With DFT (r2SCAN), we obtain for TaPd$_6$Cu (P4/mmm) a real part of the dielectric function at 633 nm of 7.7 and an Im(ε) at 633 nm of 44.
Calculations on Ta2RuB2 (P4/mnc) with DFT (r2SCAN) yield a real part of the dielectric function at 633 nm of 6.2 and an Im(ε) at 633 nm of 22.